DFT results

tetragonal CrNi₂AuN (P4/mmm)
functional: PET-OMat-S (machine-learned potential)
remark: not the ground state
formation energy per atom: -0.13 eV/atom

rhombohedral ScHI₂ (R3m)
functional: mTASK
me*: 1.45 m_e

CsRbH2Cl4 (I422)
functional: HSE06
lattice parameter a: 7.305 Å
lattice parameter c: 8.800 Å
mass density: 2.561 g/cm^3
nearest-neighbor distance averaged over all atoms: 2.050 Å
shortest Cl–X distance (X in the first shell): 1.551 Å
maximum first-shell bond length around chlorine: 1.551 Å

orthorhombic Nb₆Cr₅Ni (Immm)
functional: r2SCAN
density of electronic states g(E) within roughly 0.4 eV on either side of the Fermi level: 0.905 states/eV per atom

tetragonal Mn₂IrNi₃Ga₂ (P4̄m2)
functional: BEEF-vdW
formation energy per atom: -0.33 eV/atom

tetragonal LuCuSb₂ (P4/nmm)
functional: r²SCAN+SOC
formation energy per atom: -0.57 eV/atom

orthorhombic TiHf₂TaO₈ (C222)
functional: HSE06
remark: not the ground state
highest spin moment of any atom: 0.763 μ_B

Co2Ni9As (P4/mmm), -2.4% biaxial strain in the (001) plane
functional: r2SCAN
calculated energy band gap: 0.00 eV

triclinic C₆Al₂Cl₁₀N₂S₄ (P1̄), at 0.5 GPa
functional: rVV10
remark: without LO-TO splitting
highest-frequency Γ mode without LO–TO splitting: 1493 1/cm

trigonal KGeBiI₆ (P312)
functional: PBEsol
min. optical phonon freq. at Γ (imag. as negative): 11.84 1/cm
mean high-frequency relative permittivity: 5.298
direction-averaged n(0): 2.302

TaPd (P4/nmm), +2% uniaxial strain along [100]
functional: r2SCAN
lattice parameter c: 6.047 Å
mass density: 14.46 g/cm^3
nearest-neighbor distance averaged over all atoms: 2.703 Å
shortest Ta–X distance (X in the first shell): 2.703 Å
maximum first-shell bond length around tantalum: 3.357 Å
average lateral strain: -0.828 %

Si3GeSn2 (P3m1), -2% biaxial strain in the (0001) plane
functional: PET-OMat-S (machine-learned potential)
V/N: 25.1 Å³/atom